| Formula | Case | Method | Remark | Result |
|---|---|---|---|---|
| oxygen vacancy in amorphous InGaZnO4 | N = 168 atoms, sample 4, E_F − E_CBM = 0, with respect to ½O2 | HSE06 (relaxed in HSE06) | a learned potential made the glass; not checked against measurements | formation energy at the most stable site (charge +2) 2.33 eV; formation energy at the most stable site (charge 0) 2.74 eV |
| fluorinated (10-10)-oriented wurtzite ZnO, fluorine areal density 11.9×10¹⁴ cm⁻² | ligand transfer F* + SiHCl(CH3)2 → Cl* + SiHF(CH3)2, which hands Cl to a top Zn atom (originally bonded to 4 F and 1 O), A = 1.34 nm² per surface cell | r2SCAN+rVV10 | this method missed its lab check on barriers; a lower path may exist; the surface is metastable, as it has a lower form | activation barrier (from the adsorbed state) 0.52 eV; transition-state energy (relative to the separated reactants) -0.11 eV; reverse barrier (from the adsorbed products) 0.97 eV; overall barrier (largest rise from any state to a later one, desorption included) 0.52 eV |
| α-cristobalite SiO2(101) at a single-silanol coverage of 4.9 groups/nm² | etch step (*O)TiF3 + HF(g) → *OH + TiF4(g) (HF breaking the last Ti-O back bond; once the site has reacted with 2 HF; Ti in place of the reacting Si atom; the site also has a dative bond to *OH), 1.63 nm² slab model | HSE06-D3(BJ)//r2SCAN+rVV10 with a ωB97M-V cluster correction | r2SCAN+rVV10 missed its lab check on barriers; a better way to the gas may need less; a higher saddle may lie on the way | overall barrier (largest rise from any state to a later one, desorption included) 1.05 eV |
| baddeleyite-type HfO2 | S on the O site, oxygen site having 3 hafnium neighbours, mean distance 2.08 Å, excess of spin-up over spin-down worth 0 μB at charge +2 and 1 μB at charge +1 | DFT-r2SCAN | it has rearranged away from the named sites; one charge is never the lowest (negative U); such barriers missed their lab check, and real ones can be far lower | Marcus capture barrier (electron capture at charge +2) 0.10 eV |